Computed values

r2SCAN meta-GGA gives an La atom dissolved interstitially in amorphous W36Si14N50 (relaxation started from the biggest holes in the network, averaged over sites) (remark: a learned potential made the glass) a net Bader charge on La in the relaxed resting position of 1.92 e, a Bader volume of La at rest of 18.6 Å³, a magnetic moment on La at its relaxed site of 0 Bohr magnetons and a d_min(La–X) at rest, X = any neighbouring atom of 2.36 Å.
r2SCAN meta-GGA gives La diffusion via vacancies in hexagonal TaB2 (No. 191) (Ta-site substitutional–vacancy pair, vacancy also on the Ta site) a QTAIM charge of La in the ground-state configuration of 1.13 e, a La magnetic moment in the lowest-energy configuration of 0 Bohr magnetons, a relaxation volume in the lowest-energy state of 8.9 Å³, a minimum La-B distance in the ground state of 2.53 Å and a minimum La-Ta distance in the ground state of 3.13 Å.